DFT results

| Compound | Symmetry | Case | Functional | Remark | Result |
|---|---|---|---|---|---|
| CuAu-I ordered InGaAs2 | P-4m2 | Si on Ga's site next to interstitial H, In and Ga in alternate (001) planes (the real alloy is mostly random), charge 0, Cs symmetry | DFT (r2SCAN) | - | bond length Si-H (at the defect, 64-site cell, one k-point) 1.515 Å; net spin moment 0 μB |
| the reaction SiF4* → SiF3* + F* on Ir(211) precovered with 16.4 Si per nm² | - | 1.09 nm² cell | rev-vdW-DF2 | this method missed its lab check on clean surfaces' barriers; the surface itself rearranges; the layer rearranges into a lower form than its reference; the layer is metastable | activation barrier from the adsorbed reactant 0.99 eV; reverse activation barrier from the separately adsorbed products 1.70 eV |
| B-substituted wurtzite GaN (20.8% cation-site substitution) | - | zero stress, single Ga38B10N48 SQS, monodomain state | DFT-LDA | the same calculation in r2SCAN+rVV10 missed its lab check | piezoelectric constant d31 -0.4 pm/V; piezoelectric constant d15 -2.6 pm/V |
| the reaction RhF2* + H* → RhF* + HF* on Al/Rh-terminated RhAl(110) | - | - | RPBE//rev-vdW-DF2 | this method puts whole depositions too far uphill | reaction energy (each species adsorbed separately) 0.87 eV |
| dissociation of gaseous Si(SiH3)Cl3 into SiCl3 and SiH3 | - | - | r2SCAN-D4//ωB97X-D3(BJ) | not checked against measurements | bond dissociation energy at 0 K 3.03 eV |
| gaseous WCl5(PMe3) | - | name: pentachloro(trimethylphosphine)tungsten | ωB97M-V//ωB97X-D3(BJ) | not checked against measurements; far from the other functionals | vertical ionization energy 8.18 eV; adiabatic ionization energy 7.98 eV; anion vertical detachment energy 3.60 eV |
| gas-phase reaction BCl2(OMe) → BCl(OMe) + Cl | - | - | CCSD(T)//PBE0-D3(BJ) | not checked against measurements | bond dissociation enthalpy at 298 K 496.3 kJ/mol |
| free-standing (100) slab of antipolar orthorhombic (Pbca) ZrO2 with 6 cation layers | - | 10.1 × 5.3 × 5.1 Å cell setting, surface peroxide formed by adding 1 O per face per 27 Å² cell | LDA on r2SCAN+rVV10 geometries | not checked against measurements | surface energy (mean of both faces, relative to the crystal and free O2 at 0 K) 1.95 J/m2; energy relative to the bulk monoclinic (P21/c) phase and free O2 at 0 K 567.8 meV per cation; energy of the crystal that it was cut from relative to the bulk monoclinic (P21/c) phase 26.4 meV per cation; energy change from the bare film (per O added as a peroxide, taking up O2, negative if favorable) -0.007 eV; magnitude of the difference between its faces' vacuum levels 0.00 eV |
| amorphous InGaZnO4 with a low mass density of 4.75 g cm⁻³ | - | In atom (bonded to 5 O at 2.08 to 2.20 Å), quenched sample no. 8, free of defects | DFT (r2SCAN) | such values missed their lab check, which had only other elements; a learned potential made the glass; the sign means little, as η is near 1 | quadrupole coupling C_Q of ¹¹⁵In 127 MHz; field-gradient asymmetry η 0.99 |
| clean Si(001)-2×1, strained by +3.0% in its plane | - | reaction PH3(g) → PH2* + H* (dissociative adsorption) at the two atoms of one dimer (bare Si and bare Si), 2.51 nm² cell | rev-vdW-DF2//r2SCAN+rVV10 | r2SCAN+rVV10 missed its lab check on barriers | activation barrier (from the adsorbed state) 0.63 eV; transition-state energy (relative to the separated reactants) -0.51 eV; reverse barrier 1.70 eV |
| Ni2LiSi | Fm-3m, #225 | - | DFT (r2SCAN) | not checked against measurements | squared Drude plasma energy 48.7 eV² |
| H3O⁺-mediated Ge–O bond hydrolysis in Ge(OH)F2–OGe(OH)3 (GeO2 cluster model) in aqueous solution | - | 3 added explicit waters, c(etchant) = 1 mol/L, along the associative path | PBE0-D3(BJ)/SMD//B3LYP-D4 | this method missed its lab check; probably too high, as the hydronium must stay beside the bond | Gibbs energy of the fourth transition state relative to the separated reactants (Ge-O breaks and H transfer, 25 °C) 51.1 kJ/mol; Gibbs energy of the product complex relative to the separated reactants (25 °C) 26.8 kJ/mol |
| acetone adsorbed on dried amorphous SiO2, with strained, exposed Si and 1.4 free OH per nm² | - | coverage 0.69 per nm², reacted: its O on 1 Si, 1 of its C on 1 O, inserted into a surface bond, and in the surface 1 Si-O bond opened | RPBE-D3//r2SCAN+rVV10 | the same calculation in r2SCAN+rVV10 missed its lab check; one small patch, and a learned potential made the glass; the surface is metastable, as it has a lower form; other products may be lower | reactive adsorption energy from the gas (negative if exothermic) -1.77 eV |
| WN | Pm-3m, #221 | diffusion of interstitial manganese | DFT (r2SCAN) | - | Bader charge of Mn (at the transition state) 1.02 e; magnetic moment of Mn (at the transition state) 1.72 μB; relaxation volume (at the transition state) 10.0 Å³; shortest Mn-N distance (at the transition state) 1.99 Å |
| clean α-Al2O3(0001) slab | - | O atom (bonded to C, and to Al of the surface) of intact adsorbed acetic acid, adsorbed at a surface density of 0.73 × 10¹⁴ per cm² | r2SCAN on r2SCAN+rVV10 geometries | at best metastable, as a reacted form is lower | Bader charge of O (ground state) -1.32 e |
| H loss from adsorbed Mo(NH2)F4 to give Mo(NH)F4* and H* on β-Mo2N(001) with Mo/N termination | - | - | r2SCAN+rVV10//rev-vdW-DF2 | this method puts whole depositions too far uphill; may include the slab's own magnetism | reaction energy (each species adsorbed separately) 0.27 eV |